First-principles data

formula & space group & method & heat of formation [eV per atom] \\
\hline
LuRh3B & Pm-3m & DFT (r2SCAN) & -0.85 \\
AgInS$_2$ (silver indium sulfide) & Pna2$_1$, #33 & DFT (r2SCAN) & -0.57 \\
SrRh$_2$Ga$_2$ & Fddd, #70 & DFT (r2SCAN) & -0.77 \\
RbCuO & I4/mmm, #139 & hybrid DFT (HSE06) & -0.98 \\
Hf2Mn3Ge & P63/mmc & DFT (r2SCAN) & -0.36 \\
Li$_5$TaO$_5$ & C2/m, #12 & DFT (r2SCAN) & -2.53 \\
Ca$_2$CuZn$_2$As$_3$ & P6$_3$/mmc, #194 & DFT (r2SCAN) & -0.86 \\
Ca$_{24}$Mg$_7$ZnO$_{32}$ & Fmmm, #69 & r2SCAN0 & -3.03 \\